First-principles data

[DD-PBE0 on HSE06 geometries] HfZrO4 (space group Pc), Al on Hf's site next to Ga on Hf's site, polar orthorhombic phase, Hf and Zr in alternate (001) planes, charge -1, spin 1/2, about C1 symmetry, nucleus: Zr with 7 O at 2.02 to 2.31 Å, 2.22 Å from the atom with the most spin (remark: this charge is never the stable one; the isotropic part lacks core polarization): ⁹¹Zr dipolar hyperfine term T (A∥ = a_iso + 2T) = -0.52 MHz
[hybrid DFT (HSE06)] monoclinic zirconium oxide, pair made of substitutional La on the Zr site and substitutional Sc on the Zr site, charge -1, spin 1/2, about C1 symmetry, nucleus: Zr with 7 O at 2.06 to 2.23 Å, 3.11 Å from the atom with the most spin (remark: this charge is never the stable one; the isotropic part lacks core polarization): ⁹¹Zr dipolar hyperfine term T (A∥ = a_iso + 2T) = 0.24 MHz